Simulation summary

With HSE06 hybrid DFT, we obtain for Al3AsTe3 (#8) a theoretical direct band gap of 1.31 eV, a theoretical band gap in the presence of spin-orbit coupling of 1.14 eV and a theoretical SOC-corrected minimum direct gap of 1.26 eV.
With r2SCAN+U, we obtain for AmBaCrO6Sr (#15) an electron density-of-states effective mass of 11 m_e, an effective density of states at the conduction band edge at 300 K of 9.4e+20 cm^-3, a splitting between the lowest CB and the next like-spin CB of 0.00 eV, a valence-band hole effective mass of 3.0 m_e, a m*_DOS,h of 6.8 m_e and an effective density of states at the valence band edge at 300 K of 4.4e+20 cm^-3.
Calculations on CaO7V5 (#14) with r2SCAN+U yield an elastic shear modulus of 70.6 GPa, a Young's modulus E of 187 GPa, a Poisson's ratio of 0.33, a ρ of 4.99 g/cm³, a bulk modulus B of 179 GPa and a universal anisotropic index of 0.93.
With r2SCAN meta-GGA, we obtain for Ni2RhV (#59) a Ni–Ni nearest-neighbor distance of 2.49 Å and a shortest V–Rh bond length of 2.54 Å.